An H atom (of a hydroxyl; nearest O at 0.967 and 2.46 Å; its O has Ga at 1.98 Å (which has 5 O), Zn at 2.04 Å (5 O), Ga at 2.26 Å (5 O)) at interstitial H (charge +1; as a hydroxyl; nearest metals Zn at 2.4 Å, Ga at 2.6 Å, Ga at 2.6 Å, In at 3.1 Å and Zn at 3.2 Å) in a-InGaZnO4 (low density, 5.53 g/cc) was studied in HSE06 on r²SCAN geometries (remark: such values missed their lab check, which had only other elements; a learned potential made the glass), where its ²H QCC (C_Q) equals 0.300 MHz and its quadrupolar asymmetry equals 0.03.